Cs2OsCl3Br3 (Fmm2) by DFT-PBE (remark: doubtful: it includes the strain energy of another functional's geometry) -> formation enthalpy -1.1 eV per atom
Ga4TeSeS2 (P3m1, no. 156) by PBEsol+D3(BJ) -> formation enthalpy -0.5 eV per atom
TlGaTe2 (R-3m, no. 166) by DFT-r2SCAN (remark: doubtful: it includes the strain energy of another functional's geometry) -> formation enthalpy -0.3 eV per atom
MnFe2Pd (P-6m2, no. 187) by MACE-MPA-0 (machine-learned potential) -> formation enthalpy 0.1 eV per atom
Ga5AsSb4 (I-4, no. 82) by PBEsol+D3 -> formation enthalpy -0.2 eV per atom
MgZnO2 (R-3m, no. 166) by AM05 -> formation enthalpy -2.1 eV per atom
KScHf2O6 (P4/mmm, no. 123) by MS2 (remark: doubtful: it includes the strain energy of another functional's geometry) -> formation enthalpy -3.1 eV per atom
LaCuOTe (P4/nmm, no. 129) by MACE-MPA-0 (machine-learned potential) -> formation enthalpy -2.0 eV per atom
Ce3HfO8 (C2/m) by DFT-PBEsol -> formation enthalpy -3.5 eV per atom
Cs2Te (Fm-3m, no. 225) by DFT (LDA) -> formation enthalpy -1.2 eV per atom [lab value: Cs2Te (Pnma): formation enthalpy = -361.42 kJ/mol (solution calorimetry)]
TaC (P63/mmc, no. 194) by revPBE (remark: doubtful: it includes the strain energy of another functional's geometry) -> formation enthalpy -0.5 eV per atom [lab value: TaC (Fm-3m): formation enthalpy = -35 kcal/mol (298 K)]
PtCoB2 (P21/m, no. 11) by PW91 (remark: doubtful: it includes the strain energy of another functional's geometry) -> formation enthalpy -0.1 eV per atom
Bi2CrIrO6 (P4mm, no. 99) by DFT-PBE (remark: doubtful: it includes the strain energy of another functional's geometry) -> formation enthalpy -1.0 eV per atom
ReMoO6 (Amm2, no. 38) by DFT-r2SCAN (remark: doubtful: it includes the strain energy of another functional's geometry) -> formation enthalpy -1.8 eV per atom
Cu2MnHfF8 (I-4) by PBE+U -> formation enthalpy -2.8 eV per atom
PbSnSb2 (P-6m2, no. 187) by PET-MAD-S 1.6 (machine-learned potential) -> formation enthalpy 0.2 eV per atom